Formula & Symmetry & Theory & K$_{0}$ [GPa] \\
\hline
In$_{2}$GaSb$_{3}$ (indium gallium antimonide) & P3m1 & MACE-MPA-0 (machine-learned potential) & 43 \\